formula & symmetry & case & theory & remark & result \\
\hline
theta-alumina & C2/m & H-Si pair (H_i–Si_Al), charge +1, spin 1/2, on the Al site with 4 O at a mean 1.77 Å, about C1 symmetry, nucleus: O with 1 Si at 1.66 Å and 2 Al at 1.81 to 1.91 Å, 2.47 Å from the atom with the most spin & r²SCAN on HSE06 geometries & this charge is never the stable one; in a test radical the isotropic part was over 25% off the all-electron value & a_iso(¹⁷O) -43.8 MHz; axial component of the ¹⁷O hyperfine tensor, (A∥ − A_iso)/2 -8.84 MHz \\
HfO2 (hafnium oxide) & Pca21 & Ta-La pair (Ta_Hf–La_Hf), charge -3, spin 1/2, about C1 symmetry, nucleus: O with 2 Hf at 2.03 to 2.09 Å and 1 Ta at 2.09 Å, 2.09 Å from the atom with the most spin & HSE06 hybrid DFT & the electron may be partly the host's own & a_iso(¹⁷O) -0.58 MHz; axial component of the ¹⁷O hyperfine tensor, (A∥ − A_iso)/2 -3.95 MHz; oxygen-17 quadrupole coupling constant (QCC) 2.47 MHz; asymmetry parameter η 0.50; net spin within the atom's Voronoi cell 0.037 electrons; p-orbital spin population in the atom's PAW sphere 0.010 electrons \\
monoclinic zirconia & - & Ni on the Zr site, charge +2, spin 1, about C1 symmetry, nucleus: O with 3 Zr at 2.15 to 2.23 Å, 2.57 Å from the atom with the most spin & DD-PBE0 on HSE06 geometries & a lower, rearranged state exists & a_iso(¹⁷O) -22.9 MHz; axial component of the ¹⁷O hyperfine tensor, (A∥ − A_iso)/2 -59.5 MHz; oxygen-17 quadrupole coupling constant (QCC) -12.6 MHz; net spin within the atom's Voronoi cell 0.767 electrons \\
ordered Hf0.5Zr0.5O2 & Pc & N-Mg pair (N_O–Mg_Hf), polar orthorhombic phase, Hf and Zr in alternate (001) planes, charge +2, spin 1/2, on the O site with 2 Hf and 1 Zr at a mean 2.11 Å, about C1 symmetry, nucleus: O with 2 Hf at 2.10 to 2.36 Å and 2 Zr at 2.22 Å, 3.64 Å from the atom with the most spin & PBEsol on HSE06 geometries & - & a_iso(¹⁷O) -2.79 MHz; axial component of the ¹⁷O hyperfine tensor, (A∥ − A_iso)/2 -1.61 MHz; oxygen-17 quadrupole coupling constant (QCC) 0.88 MHz; net spin within the atom's Voronoi cell 0.010 electrons \\